Computed values

rev-vdW-DF2 gives the loss of one H atom from adsorbed CH₃CH₂I to the Mo(110) surface, leaving CH₃CHI* and H*, at a PF₃ precoverage of 3.6 per nm² (surface cell area 1.12 nm²) (remark: not checked against measurements) a reaction energy E_rxn, non-interacting separate adsorbates of 1.71 eV.
CCSD(T)//ωB97X-D3(BJ) predicts that the gas-phase oxidative addition RhH(CO)3 + Cl2 → RhHCl2(CO)3 (remark: the same calculation in ωB97M-V missed its lab check on activation energies; spin-contaminated; its basis overbinds saddles with such heavy atoms, so the barrier is probably too low) has a H(TS) − H(separated reactants) at 298 K on the singlet (S = 0) surface of 78.9 kJ mol⁻¹.
r²SCAN on HSE06 geometries predicts that Be on Ga's site next to P on N's site in wurtzite GaN (space group P63mc) (charge 0, spin 1/2, about Cs symmetry, nucleus: P with 3 Ga at 2.24 to 2.25 Å and 1 Be at 2.25 Å, part of the defect and with the most spin) (remark: the isotropic part lacks core polarization) has an A_iso(³¹P) of 290 MHz and an anisotropic part of the ³¹P hyperfine tensor, (A∥ − a_iso)/2 of 178 MHz.
PBEsol gives the band of the symmetric C-H stretch of CH3 bonded to Al (4 modes per cell) at the reacting site after the step O-SiMe3* + Al2Me6 → O-Al2Me5* + SiMe4 (earlier: SiMe3(NMe2) binds at O-H and loses NMe2 as HNMe2) on alpha-cristobalite SiO₂ (101) surface carrying 4.9 × 10¹⁴ single silanols/cm² (cell area 1.6 nm²) (remark: such values missed their lab check in r2SCAN+rVV10; the product may have lower forms) a mean harmonic wavenumber weighted by IR intensity of 2916 cm^-1.
rev-vdW-DF2 gives an ordered monolayer of the thiol C8H18S (R-SH → RS* + H*, R = octyl, H* on a surface anion) on clean MgO(100) surface (molecules packed at 3.79 per nm², 1 to a cell) (remark: not checked against measurements; protons moved, so the layer isn't quite the equation's product) an energy of reaction per attached molecule starting from the unfunctionalised substrate and the gas (negative if downhill) of -1.07 eV and an energy change per unit area on reaction of the gas with the uncoated surface (negative if energy is released) of -4.1 eV/nm².
RPBE//rev-vdW-DF2 gives the reaction Rh(acac)(CO)2(g) + 1/2 CH3OH(g) → Rh(s) + Hacac(g) + 1/2 HCHO(g) + 2 CO(g) (Hacac: acetylacetone (enol), acac: acetylacetonate) (remark: this method missed its lab check, putting depositions too far uphill) an E_elec(products) − E_elec(reactants) of 1.69 eV, a Gibbs free energy of reaction at 200 °C and 1 bar partial pressure of each gas of 0.12 eV, a Gibbs free energy of reaction at 300 °C and 1 bar partial pressure of each gas of -0.17 eV and a Gibbs free energy of reaction at 400 °C and 1 bar partial pressure of each gas of -0.45 eV.
r2SCAN predicts that an O atom (bonded to 3 Ga; 3.56 Å from the defect) at an O vacancy with one H 2.7 Å away (charge -1; as H on metal; the missing O was bonded to 1 In, 1 Ga and 1 Zn; the metals nearest to the vacant site are In at 1.3 Å, Ga at 1.6 Å, Zn at 2.7 Å, In at 3.1 Å and Ga at 3.4 Å) in a-InGaZnO₄ (cooling rate 270 K/ps) (remark: not checked against measurements; a learned potential made the glass; metals trap two of the electrons, and in HSE06 such forms are almost never as stable as charge +1; without the cell's charged background, about 0.2 eV higher per unit of positive charge; with the core hole its sign may differ) has an initial-state ΔBE(O 1s) vs. the O mean in the defect-free film of 0.00 eV and a change in the atom's initial-state O 1s binding energy on introducing the defect of -0.19 eV.
r2SCAN gives an O atom (bonded to 3 Ga; 2.95 Å from the defect) at interstitial H (charge -1; as H on metal; nearest metals Ga at 1.5 Å, Zn at 2.2 Å, Ga at 2.7 Å, Ga at 3.0 Å and Ga at 3.3 Å) in amorphous ternary oxide containing gallium and zinc in a mole ratio of 5 to 1 (remark: such values missed their lab check; a learned potential made the glass; usually not the lowest form at this charge; includes a lasting rearrangement of the glass) a ¹⁷O quadrupolar coupling constant C_Q of 4.62 MHz and a η (EFG) of 0.44.
r2SCAN gives gold diffusion via vacancies in ZrC (space group Fm3̄m) (on the C sublattice, in a pair with one C vacancy) a net Bader charge of the Au atom in the transition state of -1.04 e, an Au magnetic moment at the saddle point of 0 μ_B, a defect relaxation volume in the saddle-point configuration of 24.2 Å3, a nearest gold-carbon distance at the transition state of 2.32 Å and a nearest gold-zirconium distance at the transition state of 2.57 Å.
HSE06-D3//r²SCAN+rVV10 predicts that SiH2(NEt2)2 adsorbed on fluorinated bixbyite In2O3(111), with 3.4 bridging F per nm² (associative (non-dissociative) adsorption at 0.56 nm⁻²) (remark: not checked against measurements; at best metastable, as a reacted form is lower in r2SCAN+rVV10; a bond of the surface opens) has a binding energy to the surface (negative if bound) of -2.03 eV.
PW6B95-D3(BJ)//ωB97X-D3(BJ) predicts that the reactant complex of the gas-phase protolysis MoCl2F3 + HF → MoClF4 + HCl (doublet) (remark: not checked against measurements) has an enthalpy change from the free reactants at 298 K of -32.3 kJ mol⁻¹.
ωB97M-V/SMD//B3LYP-D4 gives the intermediate in the aqueous oxidation of the Si-Si bond of SiH(SiH3)2-SiH3 (a cluster model of silicon) by HO2⁻ (2 further explicit waters, etchant at 1 mol/L, multistep oxidation; at this point: with the bond whole) a Wiberg index of the scissile Si–Si bond to the leaving group of 0.89, an intrinsic atomic orbital (IAO) charge on the Si center of -0.04 e and an IAO atomic charge on the departing Si atom of 0.58 e.
HSE06 predicts that N on O's site in ZrSiO4 (space group I41/amd) (remark: not checked against measurements) has a zero-phonon transition energy for electron capture by the q = 0 defect of 3.98 eV, a relaxation energy for electron capture in charge state 0 of 1.36 eV, a mean phonon energy ħω for electron capture at q = 0 of 70 meV, a lower bound on the HR factor for electron capture at charge 0 of 19.4, a classical electron capture barrier for charge state 0 of 1.26 eV and a PL peak position for radiative electron capture by the 0 charge state of 2.62 eV.
HISS + transition-state theory with r²SCAN prefactors predicts that interstitial H in amorphous In-Ga-Sn oxide (In:Ga:Sn = 1:1:1) (mean over sites) (remark: a learned potential made the glass; not checked against measurements) has a lg(k/s⁻¹) of the lowest-barrier H⁺ hop to a different O at 100 °C, charge state +1 of 1.6, a lg(k/s⁻¹) of the lowest-barrier H⁺ hop to a different O at 250 °C, charge state +1 of 4.9 and a lg(k/s⁻¹) of the lowest-barrier H⁺ hop to a different O at 400 °C, charge state +1 of 6.7.
DD-RSH-CAM predicts that the argon interstitial in ordered Mg₀.₅Zn₀.₅Se (space group P4̄m2) (atomically ordered alloy) has a nearest-neighbour Ar–Zn distance, charge state +2 of 2.73 Å and a nearest-neighbour Ar–Mg distance, charge state 0 of 2.52 Å.
G0W0@ωB97X-D3(BJ)//ωB97X-D3(BJ) gives gaseous SiCl2(OSiMe3) (name: dichloro(trimethylsiloxo)silicon) (remark: not checked against measurements) an IE of occupied level 13, numbered from the top with degenerate levels merged of 14.5 eV, an IE of occupied level 14, numbered from the top with degenerate levels merged of 14.8 eV, an IE of occupied level 15, numbered from the top with degenerate levels merged of 14.9 eV, an IE of occupied level 16, numbered from the top with degenerate levels merged of 15.0 eV, an IE of occupied level 17, numbered from the top with degenerate levels merged of 16.2 eV and an IE of occupied level 18, numbered from the top with degenerate levels merged of 18.6 eV.